| Compound | Case | Theory | Remark | Result |
|---|---|---|---|---|
| non-crystalline In–Ga–Zn oxide with [In]:[Ga]:[Zn] = 2:1:1 | O atom (bonded to 2 In and 1 Ga at 1.86 to 2.18 Å), defect-free, quenched sample 3 | r2SCAN with semicore states | such values missed their lab check; a learned potential made the glass | quadrupole coupling C_Q of ¹⁷O -4.64 MHz |
| gaseous MoO2Cl2(OMe2) | name: dichloro(dimethyl ether)dioxomolybdenum | PBE0-D3(BJ)//ωB97X-D3(BJ) | not checked against measurements | vertical ionization energy 10.57 eV; adiabatic ionization energy (the cation is in loosely held pieces) 9.47 eV; vertical electron affinity 1.33 eV; adiabatic electron affinity (the anion is in loosely held pieces) 2.44 eV; anion vertical detachment energy (the anion is in loosely held pieces) 3.29 eV |
| reaction AlH2(Me-amd)* → AlH(Me-amd)* + H* on Al/Sc-terminated Al3Sc(111) | Me-amd: N,N'-dimethylacetamidinate | optB88-vdW//rev-vdW-DF2 | this method puts whole depositions too far uphill | reaction energy (each species adsorbed separately) -0.68 eV |
| gaseous CuCl(C2Me2) | name: (2-butyne)chlorocopper | ωB97M-V without VV10//ωB97X-D3(BJ) | - | dipole moment 7.36 D |